DFT results

Task: estimate the r2SCAN result for the S-for-C substitution in the near-interface region of the SiO2/4H-SiC(11-20) stack (interface 1, depth 2.2 Å on the 4H-SiC side) (remark: one site in one model; shallow levels aren't counted).
Answer: stable charge state at the VBM of 4H-SiC 1 e and stable charge state for EF at the 4H-SiC conduction band minimum 0.00 e